Computed values

* subsurface interstitial B under the Cu(110) surface, 1.8 B atoms/nm², most stable site up to 2.15 Å deep: rev-vdW-DF2 (remark: a host atom moved far off its site) lowest of the three B normal-mode frequencies in a rigid host 280 cm⁻¹, vibrational wavenumber of B in the frozen host (intermediate mode of three) 347 cm⁻¹, highest of three vibrational eigenfrequencies with only the B atom free to move 572 cm⁻¹
* clean NiSi(010) surface (indexed in Pnma with b as the shortest axis), Cl atom (bonded to Ta, and to Ni of the surface; Cl-Ta 2.39 Å, Cl-surface Ni 2.26 Å) of intact adsorbed TaCl5, areal coverage of 0.89 per square nanometer: RPBE ΔSCF on r²SCAN+rVV10 geometries (remark: not checked against measurements; the thin slab distorts; the surface is metastable, as it has a lower form; at best metastable, as a reacted form is lower) ΔEB(Cl 2p3/2) + Φ(adsorbate-free surface), relative to the average over 5 Cl bonded to Ta in gaseous TaCl5 -2.18 eV
* o-Hf0.5Zr0.5O2(100) on a-SiO2, O vacancy with added Cl (charge +3; 0.5 Å into the amorphous SiO2 from the interface; nearest its centre are Cl at 0.0 Å, O at 1.7 Å and O at 2.4 Å) in a stack: PBEsol on HSE06 geometries (remark: atoms' shifts narrowly missed their lab check; one small model of the interface; the alloy is an ordered stand-in) initial-state O 1s binding energy shift due to the defect, for a single atom 1.7 Å from the defect centre 3.90 eV, initial-state O 1s binding energy shift due to the defect, for a single atom 2.4 Å from the defect centre 1.36 eV, initial-state O 1s binding energy shift due to the defect, for a single atom 2.7 Å from the defect centre 0.75 eV, initial-state Hf 4f binding energy shift due to the defect, for a single atom 2.7 Å from the defect centre 0.54 eV, defect-induced initial-state Si 2p binding-energy shift for one atom 3.0 Å from the defect center (lower-valued of 2 site types at that distance) 0.87 eV, defect-induced ΔEB(Si 2p) (initial state, one atom 3.0 Å from the defect center, higher of 2 distinct values there) 1.52 eV
* hafnium dioxide (HfO2) (P42/nmc), vanadium dopant on a hafnium site: r²SCAN with HSE06 band edges (remark: not converged with the cell's size; less sure for a partly filled d or f shell; the host's gap may be too narrow; this method missed its lab check) (-2/-3) charge transition level above the VBM 5.53 eV, (-2/-3) charge transition level below the CBM 0.83 eV
* *CH3CH(CH3)OH → *CH3C(CH3)OH + *H over Pt(111): rev-vdW-DF2 (remark: further bonds break past the saddle) stretched C-H bond length in the TS geometry (bond breaking) 1.92 angstrom, magnitude of the TS imaginary frequency with the slab atoms held fixed 189 cm⁻¹, net adsorbate charge at the transition state from Bader analysis 0.50 e, change in forward activation energy on including zero-point energy -0.21 eV
* monoclinic gallia, titanium dopant on a gallium site next to a zinc dopant on a gallium site (Ti_{Ga}–Zn_{Ga}), charge +1, spin 1/2, on the Ga site with 4 O at a mean 1.84 Å and the Ga site with 6 O at a mean 2.00 Å, about C1 symmetry, nucleus: Ga with 6 O at 1.93 to 2.07 Å, 2.04 Å from the atom with the most spin: DD-PBE0 on HSE06 geometries atomic spin population (Voronoi partitioning) -0.006 electrons
* atomic Cl adsorbed on Al-terminated Al3Ta(110) precovered with 2.9 I per nm², 1.4 nm² cell: RPBE//rev-vdW-DF2 (remark: the same calculation in rev-vdW-DF2 missed its lab check on clean surfaces) Ead (negative = bound) -3.27 eV, shift in adsorption energy vs. the clean surface (positive if weaker) 0.27 eV
* reaction Al(hfac)* → Al* + hfac* on Al/Cu-terminated η2-CuAl(001) (axes b < c < a), hfac: hexafluoroacetylacetonate: rev-vdW-DF2 (remark: this method missed its lab check; the barrier may be too low, as DFT didn't follow the whole path) forward activation barrier from the adsorbed reactant 1.42 eV